{"compound": "OH-terminated amorphous Al2O3 (7.2 OH nm⁻²)", "system": "C atom (in C12H31N4W; bonded to 3 H and N; 0.9 Å above the adsorbate-free surface's top heavy atom) of reacted W(NtBu)2(NMe2)2 (turned into C12H31N4W (with H from the slab, on O)), coverage 0.45 per nm²", "method": "r²SCAN on r²SCAN+rVV10 geometries", "remark": "one small patch, and a learned potential made the glass; the surface is metastable, as it has a lower form; other products may be lower", "Bader charge of C (ground state) [e]": 0.26, "Bader charge of C (with the core hole, counting its charge) [e]": -0.80, "adsorbate's gain of Bader electrons with the core hole (which overstates the charge transfer)": 0.08}
{"compound": "Hf0.5Zr0.5O2 in the polar orthorhombic Pca2_1 structure with La replacing 6.25% of the cations and O vacancies on 1.56% (compensating) and 1.56% (uncompensated) of the O sites", "system": "stress-free, one quasi-random Hf15Zr15La2O62 cell", "method": "r²SCAN+rVV10", "remark": "not checked against measurements; the gap is narrow, which makes responses unsure", "Hill bulk modulus [GPa]": 201, "Hill shear modulus [GPa]": 102}
{"compound": "near-interface Ga dangling bond backed by three N, SiO2 on the polar faces of GaN", "system": "0.7 Å into the GaN from interface 1, the Ga face, (0001), of GaN against SiO2, total charge 0, reaction: among the atoms of Ga• + HF, a step that breaks Ga-O, Ga-F, Ga-O and O-H and forms Ga-F and H-H", "method": "r²SCAN+rVV10", "remark": "one path at one site in one model; may include a change elsewhere in the stack; not checked against measurements", "energy of the final state relative to the neutral dangling bond alone and HF in the gas [eV]": -1.02, "reaction energy from separated reactants to separated products [eV]": 0.43}
{"compound": "amorphous In-Ga-Zn oxide (In:Ga:Zn = 5:1:6)", "system": "O atom (neighbours Zn at 1.94 Å (which has 5 O), In at 2.04 Å (6 O), In at 2.18 Å (4 O); 3.98 Å from the defect) at an O vacancy (charge 0; the missing O was bonded to 2 In, 1 Ga and 1 Zn; nearest metals Ga at 1.6 Å, In at 1.8 Å, Zn at 2.3 Å, In at 2.7 Å and In at 3.5 Å)", "method": "r²SCAN with half a core hole", "remark": "such values missed their lab check; a learned potential made the glass", "shift of the onset of the O K-edge absorption (relative to the same atom without the defect) [eV]": -0.18, "shift of the centroid of the O K-edge absorption (relative to the same atom without the defect) [eV]": 0.01}